According to PBEsol+D3, monoclinic Na2Bi2S3Te in Cm has a harmonic average of the effective mass of holes over crystal directions of 0.714 m_e.